Simulation summary

Formula; Space group; Functional; Result
Na2Ni(SeO4)2·2H2O; P-1; r2SCAN+U; "Ni quadrupolar coupling magnitude 17.5 MHz; highest Ni NQR frequency 8.82 MHz; electric field gradient (EFG) Vzz at selenium nuclei -3.09 ×10²¹ V/m²; electric field gradient asymmetry η at the selenium nucleus 0.22"
GePtV; No. 11; r2SCAN meta-GGA; "Ge quadrupolar coupling magnitude 38.3 MHz; highest Ge NQR frequency 6.33 MHz"
Al2RuZr6; No. 189; r2SCAN meta-GGA; "Al quadrupolar coupling magnitude 11.6 MHz; highest Al NQR frequency 3.49 MHz"
Zr3Mn2Pd; P4/mmm; r2SCAN meta-GGA; "Pd quadrupolar coupling magnitude 55.6 MHz; highest Pd NQR frequency 16.7 MHz"